We ran SCAN on rhombohedral boron carbide and found that its mass density is 2.51 g/cc. In the lab, it shows a density of 2.51 g/cm³ (icosahedral).
We ran r2SCAN+rVV10 on CuGa2RhS5 (space group Cm, no. 8) and found that its mass density is 4.55 g/cc, its decomposition energy (negative if stable) is -3 meV/atom and its cohesion energy is 4.22 eV per atom.
When Mg2CrAu (space group P4/mmm, no. 123) is calculated with r²SCAN, the mass density is 6.96 g/cc, the decomposition energy (negative if stable) is 148 meV/atom, the cohesion energy is 2.82 eV per atom and the total density of states (TDOS) at E_F is 0.35 per eV per atom.
When Bi2Mg9Te6 (space group C2) is calculated with rev-vdW-DF2, the mass density is 4.00 g/cc and the decomposition energy (negative if stable) is 60 meV/atom.
When HfZrSnO6 (space group Pna21) is calculated with r2SCAN+rVV10, the mass density is 7.38 g/cc, the decomposition energy (negative if stable) is 39 meV/atom and the cohesion energy is 6.86 eV per atom.
We ran r2SCAN+rVV10 on BaPbSn (space group P21/m, no. 11) and found that its mass density is 7.09 g/cc, its decomposition energy (negative if stable) is 3 meV/atom, its cohesion energy is 3.61 eV per atom and its total density of states (TDOS) at E_F is 0.02 per eV per atom.
We ran r²SCAN on CsRb2Ag3Bi2 (space group R-3m, no. 166) and found that its mass density is 6.05 g/cc, its decomposition energy (negative if stable) is -11 meV/atom and its cohesion energy is 2.26 eV per atom.
When BaSrCa2Si2 (space group P21/m) is calculated with r²SCAN, the mass density is 3.15 g/cc and the cohesion energy is 3.43 eV per atom.
When Ba2MoN2 (space group C2/m, no. 12) is calculated with r²SCAN, the mass density is 5.92 g/cc, the decomposition energy (negative if stable) is 177 meV/atom, the cohesion energy is 4.55 eV per atom and the total density of states (TDOS) at E_F is 0.26 per eV per atom.
We ran r²SCAN on SrSnO2 (space group Pca21, no. 29) and found that its mass density is 5.33 g/cc, its decomposition energy (negative if stable) is 37 meV/atom and its cohesion energy is 4.96 eV per atom.
We ran r²SCAN on Sr2TiGeO6 (space group I41/amd, no. 141) and found that its mass density is 5.67 g/cc, its decomposition energy (negative if stable) is 20 meV/atom and its cohesion energy is 5.86 eV per atom.
When Sc2InN2 (space group I4/mmm, no. 139) is calculated with r²SCAN, the mass density is 5.30 g/cc, the decomposition energy (negative if stable) is 255 meV/atom, the cohesion energy is 5.50 eV per atom and the total density of states (TDOS) at E_F is 0.14 per eV per atom.
We ran r2SCAN+U on Mg3RuO5 (space group Cmme, no. 67) and found that its mass density is 4.44 g/cc and its decomposition energy (negative if stable) is 13 meV/atom.
When Co2Sb2O5 (space group C2/c) is calculated with r2SCAN+U+rVV10, the mass density is 4.64 g/cc and the decomposition energy (negative if stable) is 92 meV/atom.
We ran r2SCAN+rVV10 on GeSe2 (germanium diselenide) (space group P-3m1, no. 164) and found that its mass density is 5.55 g/cc, its cohesion energy is 3.33 eV per atom and its total density of states (TDOS) at E_F is 0.075 per eV per atom. As measured, GeSe2 (orthorhombic) has a density of 4.345 g/cm³. As measured, GeSe2 (phase not stated) has a cohesive energy of 3.14 eV per atom (heats of formation).
When RuAu3P3 (space group Pmn21, no. 31) is calculated with r2SCAN+rVV10, the mass density is 11.38 g/cc, the decomposition energy (negative if stable) is 194 meV/atom, the cohesion energy is 4.27 eV per atom and the total density of states (TDOS) at E_F is 0.33 per eV per atom.